{"formula": "Ce3 Co2 Zn2", "sg": "No. 12", "case": "at 3 GPa", "xc": "SOGGA", "density of electronic states g(E) within roughly 0.2 eV on either side of the Fermi level [states/eV per atom]": 1.535}
{"formula": "Co2 Ni1 Pd1 Pt2", "sg": "No. 99", "case": "-1.5% biaxial strain in the (001) plane", "xc": "DFT-LDA", "density of electronic states g(E) within roughly 0.2 eV on either side of the Fermi level [states/eV per atom]": 1.124, "spin polarization near E_F [%]": -50.69, "largest on-site spin moment [Bohr magnetons]": 1.835}